DFT (r2SCAN) gives LaRuSi in P4/nmm a density of 6.86 g/cm³, a cohesive energy of 5.81 eV/atom and a states at Fermi level of 0.73 per eV per atom.